DFT results

an N dangling bond (backed by two Al and one Ga) near the interface of Si3N4 on the polar faces of Al0.25Ga0.75N, 0.8 Å into the Al0.25Ga0.75N from interface 2, the N face, (000-1), of Al0.25Ga0.75N against Si3N4, total charge 0, reaction: N-H + H′2 → N-H′ + HH′ / HSE06 hybrid DFT (remark: one path at one site in one model; an end point may not be fully relaxed; the path dips below its end; not checked against measurements) / ΔE of the final state (reference: passivated site alone at q = 0 and free H2): 0.41 eV